First-principles data

Formula & Case & Theory & Remark & Polar soft-mode frequency ωSM along a [cm-1] & b-axis soft-mode frequency [cm-1] & Frequency of the soft mode polarized along c [cm-1] & Soft-mode fraction of the ionic dielectric constant along a & Proportion of the ionic dielectric response along b arising from the soft phonon & Proportion of the ionic dielectric response along c arising from the soft phonon \\
\hline
(Ta, N) co-substituted perovskite BaZrO3 (1 Ta on Zr sites and 1 N on O sites per 8 formula units) & most stable configuration found, fully relaxed, P4 symmetry, pseudocubic a ≤ b ≤ c & DFT-LDA & the same calculation in r2SCAN+rVV10 missed its lab check & 108 & 108 & 125 & 0.12 & 0.12 & 0.28 \\